GFN1-xTB (tight binding) run on C, sheet, +0.8% biaxial strain in its plane finished: lowest optical phonon at the zone centre (negative if imaginary) = 776.3 cm⁻¹